{"formula": "C₂H₄ adsorbed on the Pt(111) surface", "xc": "detailed balance with unit sticking on rev-vdW-DF2", "remark": "this method missed its lab check on binding energies", "log10 of the desorption rate constant in s⁻¹ (200 °C)": 1.7, "log10 of the desorption rate constant in s⁻¹ (300 °C)": 4.3, "log10 of the desorption rate constant in s⁻¹ (400 °C)": 6.1}
{"formula": "gas-phase dissociative electron attachment e⁻ + Ge(CH2tBu)Cl3 → Ge(CH2tBu)Cl2 + Cl⁻", "xc": "PBE0-D3(BJ)//ωB97X-D3(BJ)", "remark": "not checked against measurements", "thermochemical threshold energy at 0 K [eV]": 0.38}
{"formula": "baddeleyite-type HfO₂", "case": "pair made of an O vacancy and a Zr atom occupying a Hf lattice site, oxygen site having 3 hafnium neighbours, mean distance 2.08 Å, excess of spin-up over spin-down worth 1 μB at charge +1 and 0 μB at charge 0, charge 0 relaxed to a metastable form", "xc": "HISS", "mass-weighted displacement ΔQ between the charge states (+1/0) [amu^½ Å]": 3.11, "largest displacement of an atom between the charge states (+1/0) [Å]": 0.17}
{"formula": "TiN", "sg": "Fm3̄m", "case": "pure shear stress on the (110) plane in the [001] direction", "xc": "PBEsol", "remark": "not checked against measurements; in r2SCAN an instability sets in before the peak", "engineering shear strain at the peak stress [%]": 42}